1. ScNiPb in P$\bar{6}$2m, no. 189: r2SCAN meta-GGA mean Bader atomic volume of scandium 11.8 Å3, mean Bader atomic volume of nickel 18.3 Å3, mean Bader atomic volume of lead 25.4 Å3
2. gamma-tellurium dioxide: r2SCAN meta-GGA EFG tensor eigenvalue V$_{zz}$ for Te -51.4 ×10²¹ V/m², EFG asymmetry (Te) 0.44